DFT results

formula	system	theory	valence band maximum below the vacuum level [eV]	experimental value
AlAs(110) surface	14.2 Å thick film	PBE	5.31	AlAs (F-43m): ionisation energy 6 eV